Q: What does HSE06+D3(BJ) give for C10H2I2O2S2 [No. 14] (at 6 GPa)?
A: The effective mass of electrons is 1.51 m₀.